Computed values

monoclinic SrGe2Br5Cl (space group Cm) by r2SCAN+rVV10 -> average distance from Br to its 3 nearest neighbors 2.887 Å, average distance from Cl to its 3 nearest neighbors 2.784 Å
monoclinic Ca2CdBr6 (space group C2/m) by r2SCAN+D3(BJ) -> average distance from Br to its 3 nearest neighbors 2.859 Å
monoclinic SrGe2BrCl5 (space group Cm) by r2SCAN+rVV10 -> average distance from Br to its 3 nearest neighbors 2.819 Å, average distance from Cl to its 3 nearest neighbors 2.788 Å
monoclinic As4Se4IBr3 (space group Cm) by r2SCAN+D3(BJ) -> average distance from Br to its 3 nearest neighbors 2.910 Å, average distance from I to its 3 nearest neighbors 3.028 Å
monoclinic Li2ZnBr3Cl (space group Cm) by r2SCAN meta-GGA -> average distance from Br to its 3 nearest neighbors 2.496 Å, average distance from Cl to its 3 nearest neighbors 2.349 Å